Computed values

Formula, Case, Functional, Remark, Energy of the parent bulk crystal relative to the bulk monoclinic (P21/c) phase [meV per cation]
unsupported (100) nanosheet comprising 8 cationic layers of t-ZrO2 (P42/nmc), "Miller indices refer to a 3.6 × 3.6 × 5.2 Å cell, 3 O per 37 Å² cell on each surface replaced by 2 F each", r²SCAN+rVV10, not checked against measurements, 60.9
unsupported (101) nanosheet comprising 5 cationic layers of t-HfO2 (P42/nmc), "clean slab, indexed to a 3.6 × 3.6 × 5.2 Å bulk cell", r²SCAN on r²SCAN+rVV10 geometries, not checked against measurements, 147.5
a free-standing (110) film of 6 cation layers cut from tetragonal (P42/nmc) Hf0.5Zr0.5O2, "indexed on a 3.6 × 3.6 × 5.2 Å cell, Hf and Zr in alternate planes, with 2 HCl taken up on each face per 26 Å² cell", r²SCAN+rVV10, not checked against measurements, 94.9